First-principles data

When an O atom (bonded to 3 In and 1 Zn; 3.31 Å from the defect) at an O vacancy holding one H (charge -1; as H on metal; the missing O was bonded to 2 In and 1 Ga; nearest metals In at 1.9 Å, Ga at 1.9 Å, In at 2.4 Å, Zn at 2.6 Å and Zn at 3.3 Å) in amorphous phase of In-Ga-Zn-O with 2:1:3 cation stoichiometry is calculated with HSE06 on r²SCAN geometries (remark: such values missed their lab check; a learned potential made the glass; it may ionize in a larger cell; metals trap two of the electrons, and in HSE06 such forms are almost never as stable as charge +1), the ¹⁷O quadrupole coupling constant (C_Q) is 2.53 MHz. When an O atom (bonded to 4 Zn at 1.88 to 2.08 Å) (the lower in coupling of 2 such) in a-GaZnO (Ga:Zn = 1:5) (quenched, defect-free, sample ID 4) is calculated with r²SCAN with semicore states (remark: such values missed their lab check; a learned potential made the glass), the ¹⁷O quadrupole coupling constant (C_Q) is 2.72 MHz. When an O atom (bonded to 2 In and 2 Zn; 2.62 Å from the defect) at an O vacancy (charge 0; the missing O was bonded to 2 In and 2 Zn; nearest metals In at 1.5 Å, Zn at 2.0 Å, In at 2.5 Å, Zn at 2.5 Å and Zn at 3.3 Å) in amorphous In-Zn oxide (In:Zn = 1:5) is calculated with LAK on r²SCAN geometries (remark: such values missed their lab check; a learned potential made the glass; includes a lasting rearrangement of the glass), the ¹⁷O quadrupole coupling constant (C_Q) is 3.32 MHz. When an O atom (bonded to 1 In, 1 Ga and 2 Zn; 2.65 Å from the defect) at an O vacancy with one H 3.1 Å away (charge -1; as H on metal; the missing O was bonded to 1 In, 1 Ga and 2 Zn; the metals nearest to the vacant site are In at 1.7 Å, In at 2.1 Å, Zn at 2.2 Å, Ga at 2.7 Å and Zn at 3.2 Å) in amorphous phase of In-Ga-Zn-O with 1:1:2 cation stoichiometry is calculated with HSE06 on r²SCAN geometries (remark: such values missed their lab check; a learned potential made the glass; metals trap two of the electrons, and in HSE06 such forms are almost never as stable as charge +1; includes a lasting rearrangement of the glass), the ¹⁷O quadrupole coupling constant (C_Q) is 3.36 MHz. We ran HSE06 on r²SCAN geometries on an O atom (bonded to 1 Ga and 2 Zn; to 1 In, 1 Ga and 2 Zn without the defect; 3.36 Å from the defect) at an O vacancy holding two H (charge +2; as one H on metal and a hydroxyl; the missing O was bonded to 2 In and 1 Zn; nearest metals In at 1.8 Å, Zn at 2.5 Å, Zn at 2.7 Å, In at 2.8 Å and Zn at 3.2 Å) in amorphous In-Ga-Zn oxide (In:Ga:Zn = 2:1:2) (remark: such values missed their lab check; a learned potential made the glass; the structure isn't a minimum in HSE06; includes a lasting rearrangement of the glass) and found that its ¹⁷O quadrupole coupling constant (C_Q) is 3.44 MHz. We ran LAK on r²SCAN geometries on an O atom (bonded to 3 Ga at 1.86 to 1.95 Å) (the lower in coupling of 2 such) in a-InGaO (In:Ga = 1:5) (quenched, defect-free, sample ID 7) (remark: such values missed their lab check; a learned potential made the glass) and found that its ¹⁷O quadrupole coupling constant (C_Q) is 4.73 MHz. When an O atom (bonded to 3 Ga; 3.62 Å from the defect) at an O vacancy holding one H (charge +1; as H on metal; the missing O was bonded to 1 In, 2 Ga and 1 Zn; nearest metals Ga at 2.0 Å, Zn at 2.1 Å, In at 2.3 Å, Ga at 2.4 Å and Ga at 3.4 Å) in amorphous In-Ga-Zn oxide (In:Ga:Zn = 2:3:1) is calculated with HSE06 on r²SCAN geometries (remark: such values missed their lab check; a learned potential made the glass; includes a lasting rearrangement of the glass), the ¹⁷O quadrupole coupling constant (C_Q) is 5.19 MHz. When an O atom (bonded to 3 In; 2.76 Å from the defect) at an O vacancy (charge +2; the missing O was bonded to 4 In; nearest metals In at 2.2 Å, In at 2.4 Å, In at 2.5 Å, In at 2.7 Å and In at 3.6 Å) in amorphous phase of In-Ga-Zn-O with 4:1:1 cation stoichiometry is calculated with r2SCAN (remark: such values missed their lab check; a learned potential made the glass), the ¹⁷O quadrupole coupling constant (C_Q) is 3.94 MHz and the electric field gradient asymmetry parameter is 0.37. When an O atom (bonded to 3 Ga; 2.88 Å from the defect) at an O vacancy holding one H (charge +1; as H on metal; the missing O was bonded to 3 Ga; nearest metals Ga at 2.0 Å, Ga at 2.0 Å, Ga at 2.2 Å, Ga at 3.1 Å and Ga at 3.3 Å) in amorphous Ga2O3 is calculated with r2SCAN (remark: such values missed their lab check; a learned potential made the glass), the ¹⁷O quadrupole coupling constant (C_Q) is 4.72 MHz and the electric field gradient asymmetry parameter is 0.76. When an O atom (bonded to 1 In and 3 Zn; 3.92 Å from the defect) at interstitial H (charge -1; as a hydroxyl; nearest metals Zn at 2.6 Å, In at 2.6 Å, Ga at 2.6 Å, Zn at 2.6 Å and Ga at 2.7 Å) in amorphous phase of In-Ga-Zn-O with 5:1:3 cation stoichiometry is calculated with HSE06 on r²SCAN geometries (remark: such values missed their lab check; a learned potential made the glass; it may ionize in a larger cell; metals trap two of the electrons, and in HSE06 such forms are almost never as stable as charge +1; includes a lasting rearrangement of the glass), the ¹⁷O quadrupole coupling constant (C_Q) is 3.19 MHz. We ran HSE06 on r²SCAN geometries on an O atom (bonded to 3 In and 1 Ga; 2.87 Å from the defect) at an O vacancy with one H 4.3 Å away (charge -1; as H on metal; the missing O was bonded to 2 In and 1 Ga; the metals nearest to the vacant site are In at 1.8 Å, In at 2.0 Å, In at 2.2 Å, In at 2.3 Å and In at 3.8 Å) in a-InGaO (In:Ga = 2:1) (remark: such values missed their lab check; a learned potential made the glass; it may ionize in a larger cell; metals trap two of the electrons, and in HSE06 such forms are almost never as stable as charge +1) and found that its ¹⁷O quadrupole coupling constant (C_Q) is 4.10 MHz. When an O atom (bonded to 3 Ga; 3.68 Å from the defect) at interstitial H (charge -1; as a hydroxyl; nearest metals Ga at 2.3 Å, Ga at 2.4 Å, Ga at 2.6 Å, Ga at 2.7 Å and Zn at 3.1 Å) in a-GaZnO (Ga:Zn = 5:1) is calculated with HSE06 on r²SCAN geometries (remark: such values missed their lab check; a learned potential made the glass; metals trap two of the electrons), the ¹⁷O quadrupole coupling constant (C_Q) is 5.86 MHz. We ran HSE06 on r²SCAN geometries on an O atom (bonded to 4 In; 3.28 Å from the defect) at interstitial H (charge -1; as H on metal; nearest metals In at 1.8 Å, In at 1.9 Å, Ga at 2.8 Å, In at 3.1 Å and In at 3.4 Å) in amorphous In-Ga oxide (In:Ga = 3:1) (remark: such values missed their lab check; a learned potential made the glass; usually not the lowest form at this charge) and found that its ¹⁷O quadrupole coupling constant (C_Q) is 3.04 MHz. We ran HSE06 on r²SCAN geometries on an O atom (bonded to 4 In; 2.61 Å from the defect) at interstitial H (charge -1; as H on metal; nearest metals In at 1.8 Å, In at 2.2 Å, In at 2.8 Å, In at 3.0 Å and In at 3.3 Å) in a-InZnO (In:Zn = 5:1) (remark: such values missed their lab check; a learned potential made the glass; the structure isn't a minimum in HSE06; usually not the lowest form at this charge) and found that its ¹⁷O quadrupole coupling constant (C_Q) is 3.31 MHz. We ran LAK on r²SCAN geometries on an O atom (bonded to 1 Ga and 3 Zn; 3.32 Å from the defect) at interstitial H (charge -1; as H on metal; nearest metals Ga at 1.6 Å, Ga at 2.4 Å, Zn at 3.0 Å, Zn at 3.2 Å and Zn at 3.3 Å) in a-GaZnO (Ga:Zn = 1:2) (remark: such values missed their lab check; a learned potential made the glass; usually not the lowest form at this charge; includes a lasting rearrangement of the glass) and found that its ¹⁷O quadrupole coupling constant (C_Q) is -2.71 MHz. We ran LAK on r²SCAN geometries on an O atom (bonded to 2 Ga and 1 Zn; 3.36 Å from the defect) at interstitial H (charge +1; as a hydroxyl; nearest metals Zn at 2.3 Å, Ga at 2.3 Å, Zn at 2.4 Å, Ga at 2.6 Å and Ga at 2.6 Å) in amorphous Ga-Zn oxide (Ga:Zn = 1:1) (remark: such values missed their lab check; a learned potential made the glass) and found that its ¹⁷O quadrupole coupling constant (C_Q) is 4.22 MHz.